First-principles data

rVV10 gives scandium nitride (Sc2N) (No. 166) an elastic modulus C33 of 198.5 GPa, an elastic modulus C44 of 22.92 GPa, a Poisson's ratio (Hill) of 0.296, a longitudinal sound speed in the polycrystalline material of 6.833 km/s, an aggregate shear-wave velocity V_S of 3.681 km/s and a Debye temperature derived from elastic moduli of 483.6 K.